GFN1-xTB (tight binding) run on NbMoS3Se (P3m1), at 6 GPa finished: electronic DOS in a window of about ±0.2 eV centered on the Fermi energy = 0.738 states/eV per atom
MS2 run on Hf3Ru2N5 (Immm) finished: electronic DOS in a window of about ±0.2 eV centered on the Fermi energy = 0.196 states/eV per atom